MgW2O6 (Pmn21) by r2SCAN+U -> elastic constant (C11) 394 GPa, elastic constant (C12) 48.7 GPa, elastic constant (C13) 52.7 GPa, elastic constant (C22) 221 GPa, elastic constant (C23) 119 GPa, elastic constant (C33) 224 GPa
Zr5Co2Pd (I4/mcm) by DFT (r2SCAN) -> states at the Fermi level per eV per atom of its element (Zr 4d) 0.79, states at the Fermi level per eV per atom of its element (Co 3d) 0.57, states at the Fermi level per eV per atom of its element (Pd 4d) 0.16
Sc2ZrIr3 (Cmmm) by DFT (r2SCAN) -> plasma frequency 5.19 eV, rms Fermi velocity 7.24 ×10⁵ m/s, resistivity times mean free path 14.0 ×10⁻¹⁶ Ω m², lowest plasma frequency 3.48 eV, highest plasma frequency 7.42 eV, resistivity times mean free path along best axis 6.85 ×10⁻¹⁶ Ω m²
RhPtZn (#8) by DFT (r2SCAN) -> interband ε2 (0.5 eV) 119, interband ε2 (0.75 eV) 78, interband ε2 (1 eV) 50, interband ε2 (1.25 eV) 37, interband ε2 (1.5 eV) 28, interband ε2 (2 eV) 21
C2H8Cl2CuN4 (#15) by r2SCAN+rVV10 -> shear modulus 6.9 GPa, Young's modulus 18.0 GPa, Poisson ratio 0.31, density 1.99 g/cm³, hydrostatic bulk modulus 15.8 GPa, universal anisotropy index 1.7
C10H12CuN6S2 (P21/c) by r2SCAN+rVV10 -> electrons per atom (filled shells, H 1s) 0.7, band centre from the valence band top (filled shells, H 1s) -6.38 eV, electrons per atom (filled shells, S 3p) 4.3, band centre from the valence band top (filled shells, S 3p) -1.90 eV
Zn2TiO4 (#5) by DFT (r2SCAN) -> electron mass (at 18° from [101]) 1.4 m_e, electron mass (at 32° from [10−1]) 2.2 m_e, electron mass (along b) 2.4 m_e
MgZrO3 (#161) by DFT (r2SCAN) -> mean electron effective mass 2.10 electron masses